DFT results

Q: What does revPBE give for Ni6InSn in P4/mmm?
A: The mean atomic volume is 13.5 Å3/atom.

Q: What does MACE-MPA-0+D3(BJ) (machine-learned potential) give for rhombohedral AlInGa2O6 in R3?
A: The mean atomic volume is 10.2 Å3/atom.

Task: estimate the DFT (PBEsol) result for MnP-type NiSi in Pnma (at 20 GPa).
Answer: DOS near EF (about ±0.2 eV) 0.214 states/eV per atom

Q: What does PET-OMat-S (machine-learned potential) give for Hf5C2N3 in I4/mmm (-1.2% uniaxial strain along [001])?
A: The mean atomic volume is 11.9 Å3/atom.

Q: What does DFT-LDA give for tetragonal MgZnS2 in P4/mmm?
A: The DOS near EF (about ±0.2 eV) is 0.173 states/eV per atom and the average Fermi velocity is 2.576 10⁵ m/s.

Q: What does r2SCAN meta-GGA give for cubic InTe in Fm-3m (-1% biaxial strain parallel to (001))?
A: The DOS near EF (about ±0.2 eV) is 0.449 states/eV per atom, the strain-induced change in total energy is 1.141 meV atom⁻¹ and the mean biaxial stress (tension positive) is -0.620 GPa.

Task: estimate the HSE06 hybrid DFT result for a nanosheet of SnGeSe2 (remark: doubtful).
Answer: conduction band minimum below the vacuum level 3.06 eV

Task: estimate the DFT (PBEsol) result for rhombohedral SiSn in R3m (-1.5% biaxial strain parallel to (0001)).
Answer: DOS near EF (about ±0.2 eV) 0.153 states/eV per atom and mean biaxial stress (tension positive) -1.917 GPa